compound	case	theory	remark	result
Ti33.33O66.67 glass	substitutional Sc on the Ti site, avg. over sites	DFT-HSE06	this method failed its lab check; a learned potential made the glass; the carrier often lies away from the defect	ε(0/-) − Ev 1.20 eV; Ec − ε(0/-) 3.04 eV
amorphous Al51Si20Y15La14 oxide	-	r2SCAN+rVV10	a learned potential made the glass	minimum thermal conductivity at 300 K (Cahill-Pohl model) 1.1 W m⁻¹ K⁻¹; Cahill minimum lattice thermal conductivity κ_min at high temperature 1.3 W m⁻¹ K⁻¹; speed of sound (longitudinal) 6.11 km s⁻¹; transverse sound velocity 3.23 km s⁻¹